First-principles data

Formula & Symmetry & Case & Method & Result \\
\hline
TeO$_2$ & Fdd2, No. 43 & +1% biaxial strain in the (001) plane & r²SCAN+rVV10 & strain energy per atom 0.984 meV per atom; direction-averaged in-plane stress σ$_{ip}$ (positive for tension) 1.231 GPa \\
MoZn$_2$Al & P4/mmm, No. 123 & - & DFT-LDA & DOS within ~0.2 eV of E$_F$ 0.678 states/eV per atom; average v$_F$ 3.254 10⁵ m/s \\
CsRbCaCl$_4$ & I4mm, No. 107 & +2.4% biaxial strain in the (001) plane & HSE & calculated electronic band gap 6.2 eV \\
Rh$_3$MgIn$_2$ & P$\bar{3}$m1, No. 164 & - & GGA-PBEsol & DOS within ~0.4 eV of E$_F$ 0.269 states/eV per atom; Voigt–Reuss–Hill shear modulus 78.77 GPa; Young's modulus (Voigt–Reuss–Hill average) 203.6 GPa; maximum phonon frequency at Γ (simulation cell) 281.6 cm-1; ΔH$_{mix}$ relative to RhIn (Pm$\bar{3}$m) and RhMg (Pm$\bar{3}$m) -104.6 meV per atom; Poisson's ratio (Hill) 0.292 \\